Calculated properties

substitutional C on an O site near the amorphous SiO2/amorphous InGaZnO4 interface, 5.4 Å into the a-InGaZnO4 from interface 1; r²SCAN (remark: one site in one model; one charge is only metastable; includes a wider rearrangement of the stack; an unsure charge correction; its depth differs with its charge; the same calculation in HSE06 missed its lab check); (+4/+3) charge transition level above the a-InGaZnO4 VBM 2.54 eV